Calculated properties

compound  space group  case  functional  remark  result
gaseous GeMe3(OtBu)  -  name: (tert-butoxy)trimethylgermane  PBE0-D3(BJ)//ωB97X-D3(BJ)  not checked against measurements  vertical ionization energy 8.79 eV; adiabatic ionization energy 8.38 eV
amorphous In-Ga-Zn-O (In:Ga:Zn = 2:3:1)  -  O atom (bonded to 3 Ga; 3.20 Å from the defect) at an O vacancy holding two H (charge +2; as one H on metal and a hydroxyl; the missing O was bonded to 1 In and 2 Ga; nearest metals Ga at 2.0 Å, In at 2.0 Å, Ga at 2.5 Å, Zn at 3.5 Å and Ga at 3.5 Å)  LAK on r²SCAN geometries  such values missed their lab check; a learned potential made the glass  quadrupole coupling C_Q of ¹⁷O 4.70 MHz
tantalum monocarbide (TaC)  Fm-3m, cubic  Ge_{C}, element-rich limits at μi = μi(pure element) or where a vacancy formation energy reaches zero, other compounds neglected  RPBE on r²SCAN geometries  not checked against measurements  solution energy (Ta-rich, Ge from bulk Ge) 4.05 eV; solution energy (C-rich, Ge from bulk Ge) 4.47 eV
amorphous SiO2 with 4.1 OH per 100 Å² of surface  -  MoOCl4 adsorbed on a full inhibitor layer of bis(dimethylamino)dimethylsilane (bound by SiMe2(NMe2)2 + H* → SiC4H12N* + C2H7N; 2.1 per nm²), less one molecule per cell,, 1.45 nm² periodic slab model  transition-state theory on r²SCAN+rVV10  not checked against measurements; one patch of a glass that a learned potential made; the adsorbed precursor is ionized, so this holds only at about one per cell; the reference layer relaxed to a lower form; the slab has a lower form; with estimated vibrations  Arrhenius activation energy of molecular desorption (400 °C) 0.63 eV; log10 of the prefactor of molecular desorption in s⁻¹ (400 °C) 16.6; log10 of the rate constant of molecular desorption in s⁻¹ (250 °C) 10.5; log10 of the rate constant of molecular desorption in s⁻¹ (400 °C) 11.8; log10 of the rate constant of molecular desorption in s⁻¹ (550 °C) 12.7